Simulation summary

- IrMg/a-Al$_{2}$O$_{3}$ gate stack: r²SCAN (remark: a learned potential made the glass; this method failed a lab check: effective work function on HfO₂) effective work function 3.421 eV
- crystalline Mo$_{3}$YN$_{4}$/a-ZrO$_{2}$ gate stack: r²SCAN (remark: a learned potential made the glass; this method failed its lab check) effective work function 3.671 eV
- crystalline MoNbN$_{2}$/a-ZrO$_{2}$ gate stack, interfacial oxygen 4.5 nm⁻²: r²SCAN (remark: a learned potential made the glass; this method failed its lab check) effective work function 4.747 eV
- largely disordered La$_{3}$Hf/a-ZrO$_{2}$ gate stack, interfacial oxygen 2 nm⁻²: r²SCAN (remark: a learned potential made the glass; this method failed its lab check) effective work function 3.320 eV
- crystalline AgPt/a-ZrO$_{2}$ gate stack, interfacial oxygen 7 nm⁻²: r²SCAN (remark: a learned potential made the glass; this method failed its lab check) effective work function 6.249 eV
- largely disordered NbY/a-Al$_{2}$O$_{3}$ gate stack, interfacial oxygen 4.5 nm⁻²: r²SCAN (remark: a learned potential made the glass; this method failed its lab check) effective work function 3.137 eV
- In/a-ZrO$_{2}$ gate stack: r²SCAN (remark: a learned potential made the glass; this method failed a lab check: effective work function on HfO₂) effective work function 4.005 eV
- CdSi$_{3}$/a-Al$_{2}$O$_{3}$ gate stack: r²SCAN (remark: a learned potential made the glass; this method failed a lab check: effective work function on HfO₂) effective work function 4.070 eV
- crystalline Mo$_{3}$VC$_{4}$/a-ZrO$_{2}$ gate stack, interfacial oxygen 2 nm⁻²: r²SCAN (remark: a learned potential made the glass; this method failed its lab check) effective work function 4.026 eV
- Ir3Cd on amorphous SiO2: r²SCAN (remark: a learned potential made the glass) effective work function 4.023 eV, separated-electrode WF 4.144 eV, unrelaxed work of separation 0.377 J m⁻²
- crystalline Re3Ni on amorphous Al2O3 with 2 O/nm² between them: r²SCAN (remark: a learned potential made the glass; this method failed its lab check) effective work function 4.737 eV
- largely disordered LuRh/a-HfO$_{2}$ gate stack, interfacial oxygen 4.5 nm⁻²: r²SCAN (remark: a learned potential made the glass; this method failed its lab check) effective work function 3.795 eV
- largely disordered Pb/a-Al$_{2}$O$_{3}$ gate stack, interfacial oxygen 2 nm⁻²: r²SCAN (remark: a learned potential made the glass; this method failed its lab check) effective work function 4.600 eV
- crystalline W$_{3}$Ta/a-HfO$_{2}$ gate stack, interfacial oxygen 2 nm⁻²: r²SCAN (remark: a learned potential made the glass; this method failed its lab check) effective work function 3.938 eV
- crystalline Hf$_{3}$YC$_{4}$/a-ZrO$_{2}$ gate stack, interfacial oxygen 2 nm⁻²: r²SCAN (remark: a learned potential made the glass; this method failed its lab check) effective work function 3.592 eV
- crystalline MoTc/a-Al$_{2}$O$_{3}$ gate stack, interfacial oxygen 2 nm⁻²: r²SCAN (remark: a learned potential made the glass; this method failed its lab check) effective work function 4.285 eV
- crystalline MoW/a-Al$_{2}$O$_{3}$ gate stack: r²SCAN (remark: a learned potential made the glass; this method failed its lab check) effective work function 4.133 eV
- largely disordered Cr$_{3}$Tl/a-HfO$_{2}$ gate stack, interfacial oxygen 7 nm⁻²: r²SCAN (remark: a learned potential made the glass; this method failed its lab check) effective work function 4.413 eV
- Ni$_{3}$Ru/a-ZrO$_{2}$ gate stack: r²SCAN (remark: a learned potential made the glass; this method failed a lab check: effective work function on HfO₂) effective work function 4.426 eV
- MgNi on amorphous Al2O3: r²SCAN (remark: a learned potential made the glass; this method failed a lab check: effective work function on HfO₂) effective work function 3.394 eV
- crystalline VWC$_{2}$/a-Al$_{2}$O$_{3}$ gate stack, interfacial oxygen 7 nm⁻²: r²SCAN (remark: a learned potential made the glass; this method failed its lab check) effective work function 4.830 eV
- AlTa/a-Al$_{2}$O$_{3}$ gate stack: r²SCAN (remark: a learned potential made the glass; this method failed a lab check: effective work function on HfO₂) effective work function 3.774 eV
- Ba$_{3}$Si/a-ZrO$_{2}$ gate stack: r²SCAN (remark: a learned potential made the glass; this method failed a lab check: effective work function on HfO₂) effective work function 3.561 eV
- largely disordered AlMg on amorphous HfO2: r²SCAN (remark: a learned potential made the glass; this method failed its lab check) effective work function 3.494 eV
- largely disordered Zr3Ni on amorphous HfO2 with 7 O/nm² between them: r²SCAN (remark: a learned potential made the glass; this method failed its lab check) effective work function 3.559 eV
- crystalline AlCr/a-Al$_{2}$O$_{3}$ gate stack, interfacial oxygen 7 nm⁻²: r²SCAN (remark: a learned potential made the glass; this method failed its lab check) effective work function 3.656 eV
- Be$_{3}$W/a-SiO$_{2}$ gate stack: r²SCAN (remark: a learned potential made the glass) effective work function 3.926 eV, separated-electrode WF 4.200 eV
- largely disordered Cd on amorphous Al2O3 with 2 O/nm² between them: r²SCAN (remark: a learned potential made the glass; this method failed its lab check) effective work function 4.978 eV
- largely disordered LuTi/a-HfO$_{2}$ gate stack: r²SCAN (remark: a learned potential made the glass; this method failed its lab check) effective work function 3.393 eV
- Tc$_{3}$Pt/a-ZrO$_{2}$ gate stack: r²SCAN (remark: a learned potential made the glass; this method failed a lab check: effective work function on HfO₂) effective work function 4.451 eV
- crystalline Ti$_{3}$AlN$_{4}$/a-HfO$_{2}$ gate stack, interfacial oxygen 2 nm⁻²: r²SCAN (remark: a learned potential made the glass; this method failed its lab check) effective work function 4.145 eV
- W$_{3}$Ag/a-SiO$_{2}$ gate stack: r²SCAN (remark: a learned potential made the glass) effective work function 3.926 eV, separated-electrode WF 3.939 eV, unrelaxed work of separation 1.019 J m⁻²